At the HSE06@PBE level, SnGeSi2O8 (space group P1) (+1.6% [001] uniaxial strain) shows a computed direct gap E_g,dir of 4.746 eV.
At the DFT (PBE) level, AlScInN3 (space group P3m1) shows a computed direct gap E_g,dir of 2.212 eV.
At the HSE06@PBE level, Al4GaSb5 (space group Imm2) shows a computed direct gap E_g,dir of 1.742 eV. Measurements on Al0.8Ga0.2Sb (alloy, F-43m) find a band gap of 1.49 eV (300 K, cast ingot, p-type 8.6e17 to 2.8e18 cm-3, optical).
According to HSE06@PBE, β-Ge3N4 ((0001) biaxial strain, ε = +3%) has a computed direct gap E_g,dir of 2.436 eV.
At the hybrid DFT (HSE06) level, AlScLa2O6 (space group I4/m) ((001) biaxial strain, ε = +3%) shows a computed direct gap E_g,dir of 5.260 eV.
At the GW (G0W0 from PBEsol) level, cubic ZrBaO3 ((111) biaxial strain, ε_∥ = +2%, ε_⊥ = 0) shows a computed direct gap E_g,dir of 4.718 eV. When unstrained ZrBaO3 (cubic perovskite, Pm-3m) is measured, the smallest direct gap is 5.3 eV (Gamma-Gamma).
At the HSEsol level, Pb3HfTi2O9 (space group Cmmm) (at 4 GPa) shows a computed direct gap E_g,dir of 3.254 eV.
According to DFT (PBE), AlGa4P5 (space group Cm) has a computed direct gap E_g,dir of 1.828 eV.